LiSnBr3 [R3c]; r2SCAN+rVV10; E_form: -1.17 eV/atom
Pd2Sn3Bi [R3m]; DFT-r2SCAN; E_form: -0.28 eV/atom
Tl2PdRuCl6 [Fm-3m]; r2SCAN+rVV10; E_form: -0.86 eV/atom
Cu3Ag2AuSi [R-3m]; DFT-r2SCAN; E_form: 0.08 eV/atom
CsAgP2 [C2/m]; r2SCAN+rVV10; E_form: -0.21 eV/atom
V3O5 [P2/c]; DFT-HSE06; E_form: -2.72 eV/atom; vs experiment: formation enthalpy -1933 kJ/mol (298 K)
LaFe4P12 [Im-3]; DFT-r2SCAN; E_form: -0.56 eV/atom
barium manganese arsenide [P-3m1]; r2SCAN+rVV10; E_form: -0.91 eV/atom